Computed values

α-cristobalite SiO2(101) with 4.9 single silanols per nm², C atom (in C4H12NO3Si; bonded to 3 H and N; one of 2 alike) of the adsorbed product of the step O-SiMe2(NMe2)* + O3 → O-SiMe(NMe2)(CH2-OOOH)* (earlier: SiMe2(NMe2)2 binds at O-H and loses NMe2 as HNMe2), coverage 0.61 per nm² | HSE06 ΔSCF on r2SCAN+rVV10 geometries (remark: not checked against measurements; the product may have lower forms) | core-level C 1s binding-energy shift (relative to C bonded to 3 H and N in gaseous SiMe2(NMe2)2): 0.20 eV
Ru(0001)-p(2×2)-O (θ = 1/4, hcp sites), C atom (bonded to 2 F and C, and to Ru of the surface) of intact adsorbed hexafluorobutadiene, adsorbate coverage of 0.99 per nm² | PBEsol ΔSCF on r2SCAN+rVV10 geometries (remark: not checked against measurements; at best metastable, as a reacted form is lower; a bond of the surface opens) | core-level C 1s binding-energy shift (relative to C bonded to 2 F and C in gaseous C4F6, after adding the adsorbate-free surface's work function): -3.23 eV
clean Co(0001), C atom (in C2H5; bonded to 3 H and C, and to Co of the surface) of reacted AlEt3 (split into C4H10Al (on Co) and C2H5 (on Co)), adsorbate coverage of 1.19 per nm² | r2SCAN ΔSCF on r2SCAN+rVV10 geometries (remark: not checked against measurements; other products may be lower) | core-level C 1s binding-energy shift (relative to C bonded to 3 H and C in gaseous AlEt3, after adding the adsorbate-free surface's work function): -0.59 eV | initial-state part of the C 1s shift (relative to C bonded to 3 H and C in gaseous AlEt3, after adding the adsorbate-free surface's work function): 2.16 eV | final-state (screening) part of the C 1s shift (relative to C bonded to 3 H and C in gaseous AlEt3, after adding the adsorbate-free surface's work function): -2.75 eV
OH-terminated m-HfO2(-111) (terminal OH: 2.3 nm⁻², bridging OH: 2.3 nm⁻²), C atom (in C2F3O2; bonded to 3 F and C) of the adsorbed product of the step OH* + CF3COOH → O2CCF3* + H2O, adsorbate coverage of 0.76 per nm² | r2SCAN ΔSCF on r2SCAN+rVV10 geometries (remark: not checked against measurements; the product may have lower forms) | core-level C 1s binding-energy shift (relative to C bonded to 3 F and C in gaseous CF3COOH): -1.52 eV | initial-state part of the C 1s shift (relative to C bonded to 3 F and C in gaseous CF3COOH): -0.36 eV | final-state (screening) part of the C 1s shift (relative to C bonded to 3 F and C in gaseous CF3COOH): -1.16 eV
clean (0001) face of Al2O3 in the alpha phase, C atom (bonded to 3 H and O) of intact adsorbed SiMe3(OMe), adsorbate coverage of 0.73 per nm² | PBEsol ΔSCF on r2SCAN+rVV10 geometries (remark: not checked against measurements; at best metastable, as a reacted form is lower) | core-level C 1s binding-energy shift (relative to C bonded to 3 H and O in gaseous SiMe3(OMe)): 0.02 eV
H–Si(100)(2×1) with one Si–H bond per dimer atom, C atom (in CH3; bonded to 3 H, and to Si of the surface) of reacted CH2 (turned into CH3 (with H from the slab, on Si)), adsorbate coverage of 0.85 per nm² | HSE06 ΔSCF on r2SCAN+rVV10 geometries (remark: not checked against measurements; other products may be lower) | core-level C 1s binding-energy shift (relative to C bonded to 4 H in gaseous CH4): -2.07 eV
bare Mo(110), C atom (bonded to 3 H and C; one of 2 alike) of intact adsorbed iPrOH, coverage 0.89 per nm² | PBEsol ΔSCF on r2SCAN+rVV10 geometries (remark: not checked against measurements; the hole is probably overscreened in this small cell) | core-level C 1s binding-energy shift (relative to C bonded to 3 H and C in gaseous iPrOH, after adding the adsorbate-free surface's work function): -0.41 eV
amorphous Si3N4 slab terminated by NH2 (4.3 nm⁻²) and NH (4.3 nm⁻²), C atom (bonded to H, O and 2 C) of intact adsorbed AlMe2(OiPr), adsorbate coverage of 0.86 per nm² | PBEsol ΔSCF on r2SCAN+rVV10 geometries (remark: not checked against measurements; one small patch, and a learned potential made the glass; the surface is metastable, as it has a lower form) | core-level C 1s binding-energy shift (relative to C bonded to H, O and 2 C in gaseous AlMe2(OiPr)): -1.74 eV
non-crystalline InGaZnO4 carrying 6.9 OH per nm² of surface, C atom (in C6H18HfN3; bonded to 3 H and N; C-N 1.45 Å; one of 5 alike) of the adsorbed product of the step O-H* + Hf(NMe2)4 → O-Hf(NMe2)3* + HNMe2, adsorbate coverage of 0.86 per nm² | r2SCAN ΔSCF on r2SCAN+rVV10 geometries (remark: not checked against measurements; one small patch, and a learned potential made the glass; the surface is metastable, as it has a lower form; the product may have lower forms) | core-level C 1s binding-energy shift (relative to C bonded to 3 H and N in gaseous Hf(NMe2)4): -1.00 eV | initial-state part of the C 1s shift (relative to C bonded to 3 H and N in gaseous Hf(NMe2)4): 0.15 eV | final-state (screening) part of the C 1s shift (relative to C bonded to 3 H and N in gaseous Hf(NMe2)4): -1.15 eV
bare TiN(100) surface, C atom (bonded to H and 2 N; C-N 1.32 to 1.34 Å) of intact adsorbed 1,2,4-triazole, adsorbate coverage of 0.86 per nm² | r2SCAN ΔSCF on r2SCAN+rVV10 geometries (remark: not checked against measurements; a charge-transfer final state, so the main line may lie higher) | core-level C 1s binding-energy shift (relative to C bonded to H and 2 N in gaseous triazole, 1.32 and 1.34 Å from its heavy neighbours, after adding the adsorbate-free surface's work function): -3.31 eV | final-state (screening) part of the C 1s shift (relative to C bonded to H and 2 N in gaseous triazole, 1.32 and 1.34 Å from its heavy neighbours, after adding the adsorbate-free surface's work function): -3.73 eV
SiO2 (nitrided) on SiC (4H polytype, polar planes), C atom (bonded to 3 Si at 1.98 to 2.00 Å; 0.0 Å from the defect's centre; 0.4 Å into the amorphous SiO2 from the interface at the Si face (0001) of 4H-SiC) at a C dangling bond (backed by three Si, a C adatom over a second-layer C) (charge 0; spin moment 1 μB; 0.4 Å into the amorphous SiO2 from the interface at the Si face (0001) of 4H-SiC) in a stack | HSE06 ΔSCF (remark: atoms' shifts narrowly missed their lab check; one small model of the interface; the mean of any spin-split line; includes this model's interface dipole) | core-level C 1s binding-energy shift (relative to the mean line inside the 4H-SiC without the defect): 0.51 eV
clean W(110), C atom (bonded to 3 H and Si, and to W of the surface) of intact adsorbed SiMe3(NHSiMe3), adsorbate coverage of 0.88 per nm² | RPBE ΔSCF on r2SCAN+rVV10 geometries (remark: not checked against measurements; at best metastable, as a reacted form is lower) | core-level C 1s binding-energy shift (relative to C bonded to 3 H and Si in gaseous SiMe3(NHSiMe3), after adding the adsorbate-free surface's work function): -0.96 eV
clean Ir(111), C atom (in C14H17Ru; bonded to C and Ru, and to 3 Ir of the surface) of reacted Ru(EtCp)2 (split into C14H17Ru (on Ir) and H (on Ir)), adsorbate coverage of 0.98 per nm² | PBEsol ΔSCF on r2SCAN+rVV10 geometries (remark: not checked against measurements; other products may be lower) | core-level C 1s binding-energy shift (relative to C bonded to H, 2 C and Ru in gaseous Ru(EtCp)2, 1.43, 1.43 and 2.18 Å from its heavy neighbours, after adding the adsorbate-free surface's work function): 0.09 eV
bare Si0.5Ge0.5(100), with buckled dimers (p(2×2)), C atom (in CH3; bonded to 3 H, and to Si of the surface) of reacted AlMe3 (split into C2H6Al (on Ge and Si) and CH3 (on Si)), coverage 0.82 per nm² | HSE06 ΔSCF on r2SCAN+rVV10 geometries (remark: not checked against measurements; one random arrangement of the alloy; other products may be lower) | core-level C 1s binding-energy shift (relative to C bonded to 3 H and Al in gaseous AlMe3): -0.67 eV
pristine NiSi(010) in the Pnma setting with b as the smallest lattice parameter, C atom (bonded to H and 2 C, and to Si of the surface; one of 2 alike) of intact adsorbed NiCp2, adsorbate coverage of 0.89 per nm² | PBEsol ΔSCF on r2SCAN+rVV10 geometries (remark: not checked against measurements; the thin slab distorts; the surface is metastable, as it has a lower form; partly dissociated, with a bond stretched by over 18%) | core-level C 1s binding-energy shift (relative to C bonded to 4 H in gaseous CH4, after adding the adsorbate-free surface's work function): -2.04 eV